Calculated properties

compound; symmetry; system; functional; remark; result
4H-SiC; P63mc; Pd on Si's site, on the hexagonal site of Si, net spin 2 μB at charge 0 and 3 μB at charge -1; HISS; "from an extrapolated curve; such barriers missed their lab check, and real ones can be far lower"; classical activation energy for hole capture at charge -1, from the CC diagram 1.69 eV
ferroelectric orthorhombic hafnium oxide; -; Ar diffusing interstitially, path: the lowest for long-range travel along one line, charge 0; hybrid DFT (HSE06); not checked against measurements; "diffusion energy barrier 1.56 eV; migration volume ΔVm = ∂Em/∂P 0.5 Å3; slope of migration energy vs. tensile biaxial strain in the (001) plane 92 meV/%; strain derivative of the migration barrier for uniaxial stress along [100] (tensile strain positive) 66 meV/%"
Si(100) (2×1) reconstructed surface with every dimer atom capped by one H; -; reaction Si-H* + hexyne → Si-(hexyne·H)* (hexyne = 3-hexyne), 1.18 nm² surface unit cell; optB88-vdW//r2SCAN+rVV10; not checked against measurements; E(adsorbed products) − E(separated reactants) -2.12 eV
In-Ga-Zn oxide (amorphous, 2:2:1 metal atomic ratio); -; In atom (bonded to 5 O at 2.09 to 2.24 Å), pristine structure from quench run 8; r2SCAN with semicore states; "such values missed their lab check, which had only other elements; a learned potential made the glass"; indium-115 quadrupolar coupling C_Q 213 MHz
gas-phase reaction Pd(dmae)2 → Pd(dmae) + dmae; -; dmae: 2-dimethylaminoethoxo; PBE0-D3(BJ); not checked against measurements; "bond dissociation energy at 298 K (as an enthalpy) 375.3 kJ mol⁻¹; ΔS(298 K, 1 bar) for the reaction 249 J/(mol K)"
free-standing 1T-HfS2 monolayer with B at the S site; -; -; r2SCAN+rVV10 with spin–orbit coupling; "depends on the cell's size; such values missed their lab check"; "(0/2-) level relative to the valence band maximum 1.71 eV; (0/2-) level's depth below the conduction band minimum -0.15 eV; Fermi-level position of the 0/-2 charge-state transition, with the vacuum level as zero -4.93 eV"
monoclinic (P21/c) Hf0.5Zr0.5O2 with Al on 18.8% of the cation sites and compensating vacancies on 4.69% of the O sites; -; stress-free, one quasi-random Hf13Zr13Al6O61 cell; DFT (LDA); -; "εr^S (static, mean) 18.6; lowest principal static dielectric constant at constant strain 16.2; median principal value of the static relative permittivity tensor, constant strain 19.0; largest principal low-frequency dielectric constant, clamped (fixed strain) 20.4"
nitrided SiO2/4H-SiC (polar faces); -; "Si atom (bonded to 3 O at 1.61 to 1.65 Å and 1 Si at 2.53 Å; 1.4 Å from the defect's centre; 4.7 Å into the amorphous SiO2 from the interface at the Si face (0001) of 4H-SiC) at an O vacancy (charge 0; 5.4 Å into the amorphous SiO2 from the interface at the Si face (0001) of 4H-SiC) in a stack"; r2SCAN ΔSCF on HSE06 geometries; "atoms' shifts narrowly missed their lab check; one small model of the interface; the frozen core made Si's shifts 12% too large in test molecules; includes this model's interface dipole"; Si 2p core-level shift relative to the mean binding energy inside defect-free 4H-SiC 2.05 eV
In-Ga-Zn oxide (amorphous, 1:3:6 metal atomic ratio); -; "O atom (of a hydroxyl; neighbours Zn at 1.94 Å (which has 3 O), Zn at 2.01 Å (4 O), Zn at 2.15 Å (4 O); H at 0.994 Å; 0.99 Å from the defect) at interstitial H (charge +1; as a hydroxyl; nearest metals Zn at 2.4 Å, Zn at 2.5 Å, Zn at 2.5 Å, Zn at 2.6 Å and Ga at 2.8 Å), spectrum broadened by 1 eV, photon energies calibrated using the experimental ZnO peak"; r2SCAN with a full core hole; "such values missed their lab check; a learned potential made the glass"; "X-ray absorption onset E_onset at the O K edge (0.25 Mb criterion) 533.84 eV; center of gravity of the O K-edge absorption from 528 to 548 eV 539.53 eV; E_peak (O K-edge XAS, peak 1 of 2) 535.5 eV; O K-edge absorption peak energy (2nd of 2 peaks) 539.1 eV"
gas-phase reaction Ir(thd)(CO)2 + NH3 → Ir(NH2)(CO)2 + Hthd; -; thd: 2,2,6,6-tetramethyl-3,5-heptanedionato; r2SCAN-D4//PBE0-D3(BJ); not checked against measurements; reaction enthalpy at 298 K 128.7 kJ mol⁻¹
amorphous Al2O3 with 7.2 OH per nm²; -; "reaction [C5H9O2]* + MoO2Cl2 → Cl* + [C5H9O2]MoO2Cl* at a full inhibitor layer of pivalic acid (bound by tBuCOOH + OH* → C5H9O2* + H2O; 3.6 per nm²), 1.11 nm² cell"; rev-vdW-DF2//r2SCAN+rVV10; "not checked against measurements; a higher saddle may lie on the way; an unconfirmed saddle; one patch of a glass that a learned potential made; the slab has a lower form"; "transition-state energy relative to the separated reactants 2.09 eV; Ea from the adsorbed state 2.36 eV"
second transition state for Si-N bond cleavage in the silicon nitride cluster model Si(NHSiH3)2(NH2)-NH2 by HF in water; -; "3 further explicit waters, etchant at 1 mol/L, associative path; at this point: Si-N breaks"; B3LYP-D4/C-PCM; -; "silicon–nitrogen separation along the bond to the leaving group 2.771 Å; absolute value of the imaginary frequency 65 1/cm"
pair of neutral Mn and Re atoms in vacuum; -; pair energy minus the sum of the isolated-atom energies, lowest state found; scalar-relativistic Hartree-Fock; "not checked against measurements; lacks spin-orbit coupling, which matters here"; "interaction energy at a separation of 1.6 Å 13.36 eV; interaction energy at a separation of 1.8 Å 7.366 eV; interaction energy at a separation of 2 Å 4.318 eV; interaction energy at a separation of 2.2 Å 2.586 eV"
non-crystalline Al2O3 layer over a non-crystalline InGaZn4O7 underlayer; -; "Al atom (bonded to 3 O at 1.72 to 1.77 Å and 1 F at 1.84 Å; bonded to the added F; 0.4 Å into the amorphous InGaZn4O7 from the interface) at an O vacancy with added 2 F (charge 0; 0.9 Å into the amorphous Al2O3 from the interface) in a stack"; HSE06 ΔSCF; "atoms' shifts narrowly missed their lab check; one small model of the interface; the frozen core made Al's shifts 12% off in test molecules; includes this model's interface dipole"; EB − ⟨EB⟩ for Al 2p (average taken inside the amorphous Al2O3 without the defect) 0.67 eV
a single Ir adatom on Ti(0001) under 3% of biaxial tension; -; -; r2SCAN+rVV10; "not checked against measurements; the program warned about an electronic state"; adatom–surface atom exchange barrier, Eex 0.959 eV
breakdown of Co(CH2CHCH2)(CO)2 already adsorbed on Co/Si-terminated CoSi(100) into Co(CO)2* and CH2CHCH2*; -; -; optB88-vdW//rev-vdW-DF2; the same calculation in rev-vdW-DF2 missed its lab check; intrinsic activation energy of the surface step, from the adsorbed reactant 0.66 eV
methylated a-SiO2 (SiOCH model) with 2.8 Si-CH3 and 1.4 OH per nm²; -; reaction OH* + aniline → NHPh* + H2O, 1.45 nm² surface unit cell, gas-phase pressure of 10 Pa; transition-state theory on ωB97M-V//r2SCAN+rVV10; "not checked against measurements; one patch of a glass that a learned potential made; the slab may have a lower form; with estimated vibrations"; "activation energy from the local Arrhenius slope for gaseous product desorption at 250 °C 0.37 eV; decadic logarithm of the rate constant for release of the gaseous product from the surface in s⁻¹ at 250 °C 13.0"
gas-phase dissociation Si(OMe)3 → Si(OMe)2 + OCH3; -; -; B2GP-PLYP-D3(BJ)//ωB97X-D3(BJ); not checked against measurements; bond dissociation energy D_0 2.84 eV
bare TiN(100); -; "reaction Mo(PhEt)2 → C16H19Mo* + H* (by C-H scission, on the surface's metal atoms; Mo(PhEt)2 = bis(ethylbenzene)molybdenum) at a full inhibitor layer of ethanol (bound by EtOH → C2H5O* + ½ H2; 6.7 per nm²), 1.78 nm² cell"; r2SCAN+rVV10; "not checked against measurements; other bonds change too"; E(adsorbed products) − E(separated reactants) 1.78 eV
amorphous oxide of In and Ga in the atomic ratio 2:1; -; "O atom (neighbours Ga at 1.87 Å (which has 4 O), In at 2.10 Å (3 O), In at 2.22 Å (6 O), In at 2.56 Å (6 O); 4.02 Å from the defect) at an O vacancy holding one H (charge 0; as H on metal; the missing O was bonded to 2 In and 2 Ga; nearest metals Ga at 1.9 Å, Ga at 2.1 Å, In at 2.2 Å, In at 2.6 Å and Ga at 3.4 Å)"; LAK on r2SCAN geometries; "a learned potential made the glass; it may ionize in a larger cell; this form is never the stable one in HSE06"; "l = 0 component of the spin population in the atom's PAW augmentation sphere 0.005 electrons; atomic p spin population (PAW sphere) 0.047 electrons"
aluminum; #225; W_Al-N_i pair, 108-site supercell, pair separation 3.50 Å, 2 common host neighbors, N coordinated by 4 Al; DFT (r2SCAN); -; minimum N-Al distance 1.82 Å
Au(111) (clean surface); -; ordered monolayer of the carboxylic acid C5H10O2 (R-COOH → RCOO* + ½ H2, R = butyl), molecular coverage 5.49 nm⁻², 2 per periodic cell; optB88-vdW on rev-vdW-DF2 geometries; "this kind of calculation missed its lab check; such changes were mostly too negative; noisy by about 0.05 eV; without the herringbone reconstruction"; work function shift relative to the uncoated surface -0.97 eV
gas-phase reaction NbCl4(SH) → NbCl4 + SH; -; -; ωB97M-V//PBE0-D3(BJ); not checked against measurements; "bond dissociation energy at 298 K (as an enthalpy) 197.2 kJ mol⁻¹; Gibbs free energy of reaction at 298 K and 1 bar 150 kJ mol⁻¹; Gibbs free energy of reaction at 500 K and 1 bar 118 kJ mol⁻¹; Gibbs free energy of reaction at 700 K and 1 bar 87 kJ mol⁻¹"
a-InGaZnO4 at a low density of 5.53 g/cm³; -; "O atom (bonded to 2 In and 1 Ga; 2.64 Å from the defect) at an O vacancy holding one H (charge +1; as H on metal; the missing O was bonded to 1 In and 2 Ga; nearest metals Ga at 1.8 Å, Ga at 1.8 Å, In at 2.2 Å, Zn at 3.4 Å and In at 3.4 Å)"; DFT (r2SCAN); "not checked against measurements; a learned potential made the glass; without the cell's charged background, about 0.2 eV higher per unit of positive charge; with the core hole its sign may differ"; "O 1s binding energy shift without final-state effects, relative to the O average in the defect-free film 0.67 eV; initial-state contribution to the O 1s binding energy shift, referenced to the same atom with no defect present 0.28 eV"
B2 RhY; -; r²SCAN geometry; HSE06 + Boltzmann transport with a constant relaxation time; "the same calculation in r2SCAN missed its lab check on Hall coefficients for a constant mean free path; the mean Hall coefficient's sign depends on the scattering that is assumed"; low-field Hall coefficient R0 at T = 295 K 1.86 ×10⁻¹⁰ m³/C
CO on Mo/N-terminated β-Mo2N(001); -; -; detailed balance with unit sticking on RPBE//rev-vdW-DF2; the same calculation in rev-vdW-DF2 missed its lab check on binding energies; "log10(k_des/s⁻¹) at 200 °C 2.0; log10(k_des/s⁻¹) at 300 °C 4.5; log10(k_des/s⁻¹) at 400 °C 6.2"
TiSi2; Fddd; Mg migration by the interstitial mechanism, axes a < b < c; optB86b-vdW on r2SCAN geometries; "not checked against measurements; a lower, disordered structure isn't counted"; "Em along [101] 0.46 eV; Em (3D) 0.86 eV; dissolution energy of Mg at the rate-limiting saddle point (reference: bulk magnesium) 4.18 eV; energy of the true interstitial relative to the lowest-energy configuration, in which it occupies a host site 0.37 eV; interstitial migration energy Em along a path that never takes a substitutional site 0.86 eV"
Ce-substituted polar orthorhombic HfO2 (12.5% of cation sites) with plane-by-plane dopant filling of adjacent cation planes normal to the Pca2_1 c axis; -; stress-free Hf28Ce4O64 cell, monodomain, 1 = long axis, 3 = polarization direction with fluorite as the nonpolar reference; DFT (PBEsol); not checked against measurements; "piezoelectric charge coefficient (d33) -2.4 pm/V; piezoelectric charge coefficient (d31) -2.0 pm/V; piezoelectric charge coefficient (d32) -2.2 pm/V; piezoelectric charge coefficient (d15) -1.5 pm/V; piezoelectric charge coefficient (d24) 7.5 pm/V; effective d33,f of a film clamped by its substrate, along c -3.83 pm/V"
bare (110) face of molybdenum; -; "reaction Si(nPr)Cl3 → SiC3H7* + Cl* + Cl* + Cl* (in which further bonds part too; Si(nPr)Cl3 = trichloro(propyl)silane), 1.12 nm² surface unit cell, gas-phase pressure of 10 Pa"; transition-state theory on rev-vdW-DF2//r2SCAN+rVV10; "this method missed its lab check on sticking probabilities; an upper limit; no saddle was found; other bonds change too"; "log10(net TOF / s⁻¹) at 150 °C, without competing reactions 4.3; log10(net TOF / s⁻¹) at 250 °C, without competing reactions 4.2; log10(net TOF / s⁻¹) at 350 °C, without competing reactions 4.2; log10(net TOF / s⁻¹) at 450 °C, without competing reactions 4.2"
reaction Rh(acac)(CO)2* + O* → Rh(CO)2* + CH3C(O)2CHC(CH3)O* on Rh(211); -; acac: acetylacetonate; optB88-vdW//rev-vdW-DF2; the same calculation in rev-vdW-DF2 missed its lab check; barrier height from the separately adsorbed reactants 1.96 eV
rutile tin dioxide; #136; Si-for-Sn substitution, charge +1, spin 1/2, about C2v symmetry, nucleus: Sn with 6 O at 2.06 to 2.09 Å, 4.87 Å from the atom with the most spin, mean of 4 alike; DD-PBE0 on HSE06 geometries; the isotropic part lacks core polarization; "Fermi contact term of the ¹¹⁹Sn hyperfine interaction 10.1 MHz; anisotropic ¹¹⁹Sn hyperfine coupling constant b (A∥ = a + 2b) -0.58 MHz"
Pt2Si; I4/mmm; interstitial Pt, in an open site, not as a dumbbell, lowest such form found; PBEsol + dilute-defect thermodynamics with r2SCAN vibrations; not checked against measurements; "base-10 logarithm of the equilibrium number of defects per lattice site at 400 °C in the stoichiometric compound -15.9; base-10 logarithm of the equilibrium number of defects per lattice site at 400 °C in off-stoichiometric material with 0.2 at.% excess platinum -12.0; base-10 logarithm of the equilibrium number of defects per lattice site at 400 °C in off-stoichiometric material with 0.2 at.% excess silicon -21.6"